Simulation summary

Task: estimate the PBE result for NaLaTi2O6 in I-42m (+2.4% biaxial strain in the (100) plane).
Answer: energy difference ΔE with respect to the unstrained lattice 12.72 meV/atom and direction-averaged in-plane stress σ_ip (positive for tension) 7.165 GPa